DFT results

With r²SCAN, we obtain for a neutral V_Rh center in hexagonal N3 Rh1 Sr3 [P6₃/m] (28-atom cell) a mean outward NN displacement Δr around the defect of 0.427 Å and a max. displacement of host atoms of 0.427 Å.
Calculations on tetragonal La1 Pd4 Sn6 [I-42m] with HSE06 yield a density of states N(E) averaged over approximately EF ± 0.4 eV of 0.406 states/eV per atom.
Calculations on a (110) slab of tetragonal La2 N2 Pt1 [I4/mmm] (10.5 Å film) with r2SCAN+rVV10+SOC yield a VBM depth below vacuum of 2.80 eV.
With PBEsol+DMFT, we obtain for the (001) surface of Ti2WCu4Al [P21/m] (11.3 Å film) a largest persistent d-electron local moment in the paramagnet of 0.736 Bohr magnetons, a largest instantaneous d-electron local moment of 1.823 Bohr magnetons and a mass enhancement m*/m of 1.329.
Calculations on a (11-20) slab of rhombohedral Al1 In2 N4 Sc1 [R3m] (4.7 Å film) with HSE06 (remark: doubtful: the run may have ended in a false, metastable or unconverged electronic or spin state) yield a computed bandgap of 0.00 eV.
Calculations on hexagonal Mo6 P4 Zr1 [P-6m2] with SevenNet-l3i5 (machine-learned potential) yield a modulus of rigidity (Hill average) of 67.82 GPa, an E_Hill of 184.4 GPa, an elastic stiffness coefficient c11 of 291.9 GPa, an elastic stiffness coefficient c12 of 184.5 GPa, an elastic stiffness coefficient c13 of 184.4 GPa and an elastic stiffness coefficient c33 of 276.4 GPa.
With PBEsol, we obtain for the (110) surface of Sc4ZrZn [P4/mmm] (6.8 Å film) a computed bandgap of 0.00 eV.
Calculations on a neutral Ca vacancy in CaLaRh4In2 [P-6m2] (32-atom cell, from the pure elements) with MACE-MPA-0 (machine-learned potential) yield an E_f of 3.04 eV.
Calculations on tetragonal Al5 Ti1 W2 [P4/mmm] with LDA yield a density of states N(E) averaged over approximately EF ± 0.4 eV of 0.636 states/eV per atom.
Calculations on tetragonal Al1 Mo2 W1 [P4₂/mmc] with PBEsol yield a bulk elastic modulus of 249 GPa.
With PBEsol, we obtain for orthorhombic Pt3 Rh1 V2 [Pmm2] a density of states N(E) averaged over approximately EF ± 0.2 eV of 0.801 states/eV per atom, a modulus of rigidity (Hill average) of 123.5 GPa, an E_Hill of 322.4 GPa, a ν_VRH of 0.305, a longitudinal sound velocity vl (polycrystalline) of 5.304 km s⁻¹ and a transverse sound velocity vt of the polycrystalline aggregate of 2.809 km s⁻¹.
Calculations on a neutral V_Pd center (site 4 of 5) in tetragonal Bi1 Pd14 Zr1 [P4/mmm] (32-atom cell) with PBEsol yield a density of states N(E) averaged over approximately EF ± 0.4 eV of 1.008 states/eV per atom.
With r²SCAN, we obtain for a Si_Ge center in orthorhombic Ba4 Ge1 P1 [Fddd] (1 in 4) a substitutional energy of 0.55 eV.
With mTASK, we obtain for monoclinic Os1 Sb1 Te1 [P2₁/c] a computed lowest direct bandgap of 1.440 eV.
With LDA, we obtain for a (100) slab of monoclinic chromium diphosphide [C2/m] (10.6 Å film) a density of states N(E) averaged over approximately EF ± 0.2 eV of 0.490 states/eV per atom.
With TASK, we obtain for a S_O center (2-fold site) in rhombohedral In6 O12 Te1 [R-3] (4.17% S) a median photon energy of the optical transitions of 9.856 eV.